DFT results

O_i in a-In-Zn-O (In:Zn = 5:1) (charge -1, with O bonded to Zn at 1.97 Å, Zn at 2.10 Å, In at 2.17 Å, In at 2.19 Å) was studied in r2SCAN (remark: a learned potential made the glass), where its Bader charge on that O atom equals -1.30 e.
O at an interstitial site in amorphous In-Ga-Zn oxide (In:Ga:Zn = 3:2:1 at. ratio) (charge -1, with O bonded to Ga at 1.89 Å, Zn at 1.96 Å, In at 2.17 Å) was studied in r2SCAN (remark: a learned potential made the glass), where its Bader charge on that O atom equals -1.14 e.